| crystal | space group | method | result |
|---|---|---|---|
| SbP5O15 | P21/m | r2SCAN+rVV10 | P–O nearest-neighbor distance 1.45 angstrom; Sb–O nearest-neighbor distance 1.92 angstrom |
| Na2Mg(H2P2O7)2·4H2O | P21/m | r2SCAN+rVV10 | conduction-band effective mass at 10° from the c axis 0.52 m₀; electron mass in a direction 10° away from the perpendicular to the b–c plane 0.53 m₀; electron effective mass along b 0.55 m₀ |